Task: estimate the r2SCAN result for the (110) surface plane of Mg4Rh7P6 (space group Im-3m, No. 229) (terminated by a half-occupied layer of Rh over 2 P).
Answer: work function φ 4.57 eV

Q: What does r2SCAN give for the (001) surface plane of Sr2RhIrO6 (space group C2/m, No. 12) (terminated by a half-occupied layer of SrO over O and Rh)?
A: The work function φ is 2.99 eV.

Task: estimate the r2SCAN result for the (101) surface plane of CaRu2Ge2 (space group I4/mmm, No. 139) (terminated by a half-occupied layer of Ca over Ru).
Answer: work function φ 3.70 eV

Q: What does r2SCAN give for the (110) surface plane of La2Ni5B4 (space group C2/m, No. 12) (terminated by B over Ni)?
A: The work function φ is 3.23 eV.

Task: estimate the r2SCAN result for the (001) surface plane of Ti2ZnB2 (space group Cmmm, No. 65) (terminated by ZnB2 over 2 Ti).
Answer: work function φ 4.16 eV

Q: What does r2SCAN give for the (10-11) surface plane of BaAgZn (space group P-6m2, No. 187) (terminated by Zn over Ba)?
A: The work function φ is 2.63 eV.

Task: estimate the r2SCAN result for the (001) surface plane of Mg2PdIn (space group P4/mmm, No. 123) (terminated by Mg over Pd).
Answer: work function φ 3.24 eV

Task: estimate the r2SCAN result for the (101) surface of EuAu2Si2 (space group I4/mmm) (ending in Eu over Au).
Answer: work function φ 2.11 eV

Task: estimate the r2SCAN result for the (10-11) surface plane of EuCuP (space group P63/mmc, No. 194) (terminated by a half-occupied layer of Eu over Cu).
Answer: work function φ 2.38 eV

Task: estimate the r2SCAN+rVV10 result for the (101) surface plane of Bi-IV (terminated by Bi over Bi and Bi).
Answer: work function φ 4.00 eV
Experiment gives Bi (R-3m) a work function of 4.35 eV (polycrystal).

Task: estimate the r2SCAN result for the (0001) surface plane of Yb2Pb (space group P63/mmc, No. 194) (terminated by Yb over YbPb).
Answer: work function φ 2.29 eV

Q: What does r2SCAN give for the (021) surface plane of Ga2V3O8 (space group Cmce, No. 64) (terminated by V over 2 Ga)?
A: The work function φ is 4.11 eV.

Q: What does r2SCAN give for the (010) surface plane of Ta3WIr4 (space group Pmmm, No. 47) (terminated by TaWIr2 over Ta2Ir2)?
A: The work function φ is 4.69 eV.

Q: What does r2SCAN give for the (10-10) surface of Ta3SiC2 (space group P63/mmc) (ending in 0.5 Si (out of TaSi) over Ta (out of TaC), C (out of TaC), TaSi0.5 (out of TaSi) and TaC)?
A: The work function φ is 3.88 eV.

Q: What does r2SCAN give for the (001) surface plane of Fe5Ga (space group Cmmm, No. 65) (terminated by a half-occupied layer of Fe over Fe2Ga)?
A: The work function φ is 3.88 eV.

Task: estimate the r2SCAN result for the (001) surface plane of CrB-type TaB (terminated by TaB over TaB).
Answer: work function φ 3.60 eV
In the lab, TaB (Cmcm) shows a work function of 2.89 eV.

Q: What does r2SCAN+rVV10 give for the (101) surface plane of RbBa4Sb3O (space group I4/mcm, No. 140) (terminated by a half-occupied layer of RbBa2 over Sb)?
A: The work function φ is 2.74 eV.

Q: What does r2SCAN give for the (001) surface plane of LuB2C2 (space group P4/mbm, No. 127) (terminated by Lu over B2C2)?
A: The work function φ is 3.85 eV.

Q: What does r2SCAN give for the (100) surface plane of ZrCu4Ag (space group F-43m, No. 216) (terminated by a half-occupied layer of Ag over 2 Cu)?
A: The work function φ is 4.47 eV.

Q: What does r2SCAN give for the (100) surface plane of epsilon-CoSi (terminated by CoSi over CoSi)?
A: The work function φ is 4.56 eV.
When CoSi (P213) is measured, the work function is 4.87 eV (polycrystal).

Task: estimate the r2SCAN result for the (001) surface plane of YbOs2Si2 (space group I4/mmm, No. 139) (terminated by Yb over Si).
Answer: work function φ 2.44 eV

Task: estimate the r2SCAN result for the (001) surface plane of V3Mn2Ru (space group P4/mmm, No. 123) (terminated by Ru over V).
Answer: work function φ 4.14 eV

Task: estimate the r2SCAN result for the (110) surface of DyCu4Au (space group F-43m) (ending in 2 Cu over DyCu2Au).
Answer: work function φ 4.30 eV

Task: estimate the r2SCAN result for the (110) surface plane of Sc4S3 (space group Cmmm, No. 65) (terminated by S over 2 Sc).
Answer: work function φ 4.73 eV